Simulation summary

Compound; Space group; Case; Functional; Remark; Result
3C-silicon carbide; F-43m, no. 216; Va_C–Va_Si, 3C polytype, charge +1, spin 3/2, about C3v symmetry, nucleus: Si with 4 C at 1.85 to 1.89 Å, 1.85 Å from the atom with the most spin, mean of 3 alike; DFT-HSE06; "a state with opposed spins is lower; not HSE06's ground state"; "net spin on the atom (in its Voronoi cell) 0.009 electrons; net s spin on the atom (in its PAW sphere) -0.004 electrons; net p spin on the atom (in its PAW sphere) -0.009 electrons; net d spin on the atom (in its PAW sphere) 0.011 electrons"
c-silicon; -; C_Si–S_Si, charge +1, spin 1/2, about C3v symmetry, nucleus: Si with 4 Si at 2.35 to 2.36 Å, 5.53 Å from the atom with the most spin, mean of 3 alike; r2SCAN on HSE06 geometries; sensitive to the k-mesh; net spin on the atom (in its Voronoi cell) 0.014 electrons